Simulation summary

## an N dangling bond (backed by two Si) near the interface of Si3N4 on the polar faces of GaN, 2.4 Å into the amorphous Si3N4 from interface 2, the N face, (000-1), of GaN against Si3N4, total charge 0, reaction: N-H + H′2 → N-H′ + HH′
HSE06 results
remark: one path at one site in one model; an end point may not be fully relaxed; the path dips below its start; not checked against measurements
reaction energy (final less initial state): 0.00 eV

## silicon dangling bond back-bonded to three silicon atoms near the interface of HfSiO₄ with Si(001), 0.6 Å into the Si from interface 2, the lower (001) face of Si against HfSiO4, Fermi level at the VBM of Si, against H2 molecules
r2SCAN results
remark: one site in one model; not checked against measurements
formation energy from the H-passivated site (charge +1): 1.32 eV
formation energy from the H-passivated site (charge 0): 1.13 eV
formation energy from the H-passivated site (charge -1): 1.73 eV

## gas-phase dissociation MePO3H2⁺ → CH3P(O)OH⁺ + OH, parent molecule: methylphosphonic acid
ωB97M-V//ωB97X-D3(BJ) results
remark: not checked against measurements
dissociation energy at 0 K: 2.46 eV

## a free-standing (101) film of 8 cation layers cut from polar orthorhombic (Pca21) ZrO2, polar axis c, at -1.5% biaxial strain, with 1 × (OH⁻ added on the positive face and H⁺ added on the negative face) per 36 Å² cell
one-shot HSE06 on r2SCAN+rVV10 orbitals and geometries results
remark: not checked against measurements; rough, as the bare film leaves this phase
energy change from the bare film (per pair of charges put on the faces, taking up H2O, negative if favorable): -2.686 eV

## gaseous Mo(NtBu)2Cl⁺, singlet, cation of: bis(tert-butylimido)chloromolybdenum
ωB97X-D3(BJ) results
Mo-N distance (center to ligand): 1.692 Å
Mo-Cl distance: 2.236 Å
Cl-Mo-N angle: 104 degrees
N-Mo-N angle: 109 degrees

## gas-phase dissociative electron attachment e⁻ + AlMe(O2CH) → AlMe + O2CH⁻
ωB97M-V//ωB97X-D3(BJ) results
remark: not checked against measurements
thermochemical threshold energy at 0 K: 0.59 eV

## pyridine adsorbed on bare RuAl(110), non-dissociative adsorption, θ = 1.00 nm⁻²
rev-vdW-DF2 results
remark: the same calculation in r2SCAN+rVV10 missed its lab check
adsorption energy (negative if bound): -1.90 eV

## MoCl₅ on dehydrated amorphous SiO₂ with strained, exposed Si and 1.4 free OH/nm², non-dissociative adsorption, θ = 0.69 nm⁻²
rev-vdW-DF2//r2SCAN+rVV10 results
remark: the same calculation in r2SCAN+rVV10 missed its lab check; one small patch, and a learned potential made the glass; the surface is metastable, as it has a lower form; at best metastable, as a reacted form is lower in r2SCAN+rVV10
adsorption energy (negative if bound): -0.77 eV

## a-Si:H with 10 at.% H (H₁₂Si₁₀₈ model), one CO molecule, guest stationary in the most stable position of one cell, its centre 2.34 Å from the nearest atom of the empty glass, nearest guest–host pair C–H at 2.35 Å
r2SCAN+rVV10 results
remark: a learned potential made the glass; for the intact gas, which may also react with the glass
Bader charge of the molecule: -0.09 e
bond length in the molecule: 1.143 Å
largest displacement of an atom of the glass: 0.16 Å
strain energy of the glass: 0.06 eV

## gas-phase reaction Ta(iBu)Cl4 → TaCl4 + iBu
a collision-limit estimate on ωB97M(2)//PBE0-D3(BJ) results
remark: not checked against measurements
log10 of an upper bound on the high-pressure rate constant in s⁻¹ (200 °C): -4.9
log10 of an upper bound on the high-pressure rate constant in s⁻¹ (300 °C): -0.5
log10 of an upper bound on the high-pressure rate constant in s⁻¹ (400 °C): 2.5

## reaction IrCp(CO)2* → IrCp(CO)* + CO* on Ir(211)
RPBE//rev-vdW-DF2 results
remark: this method puts whole depositions too far uphill; a pose with a barely broken bond is lower
reaction energy (each species adsorbed separately): -0.93 eV

## Al(N(CH₃)₂)Cl₂ surface species on γ-TiAl(110) cut so that Al forms the outermost layer
detailed balance with unit sticking on r2SCAN+rVV10//rev-vdW-DF2 results
remark: the same calculation in rev-vdW-DF2 missed its lab check on binding energies; the slab's lower magnetic state isn't used
log10 of the desorption rate constant in s⁻¹ (200 °C): -8.8
log10 of the desorption rate constant in s⁻¹ (300 °C): -4.1
log10 of the desorption rate constant in s⁻¹ (400 °C): -0.9

## diamond cubic Si (space group Fd-3m), C on Si's site next to interstitial N, charge 0, spin 1/2, about C1 symmetry
r2SCAN on HSE06 geometries results
net spin on all the C atoms: 0.03 electrons
net spin on all the N atoms: 0.02 electrons
net spin on all the Si atoms: 0.95 electrons

## an isolated pair of neutral Mg and Cs atoms, lowest electronic state found, spin-unrestricted
scalar-relativistic r2SCAN results
net number of unpaired spins (3.5 Å apart): 1
net number of unpaired spins (3.75 Å apart): 1

## a-Si₂N₂O, reaction Si-N + HBr → Si-Br + H-N of one molecule with one Si-N bond, at one 1.75 Å bond picked as typical, with the attacked Si bonded to 2 O and 2 N, and the leaving N to 3 Si at angles of 131° and 132° to the bond, in the product
r2SCAN+rVV10 results
remark: a learned potential made the glass
distance from the attacked Si to the leaving N: 3.30 Å
distance from the attacked Si to the molecule's Br: 2.23 Å
distance from the molecule's Br to the transferred H: 3.07 Å
distance from the leaving N to the transferred H: 1.01 Å

## CuAl₂ (θ phase) (211) twin boundary with Sn on Al sites, one solute per 0.74 nm² of boundary area
RPBE results
remark: not checked against measurements
Rice-Wang change in the work of separation per solute atom (negative if embrittling) (solute at its most stable site on either fracture surface): -0.78 eV